Calculated properties

1. zinc-blende InSb, Arᵢ: r²SCAN+rVV10 Bader charge of the Ar atom in charge state 0 -0.15 e
2. rhombohedral Bi2Te3 [R-3m], interstitial Ar: r²SCAN+rVV10 Bader charge of the Ar atom in charge state 0 -0.11 e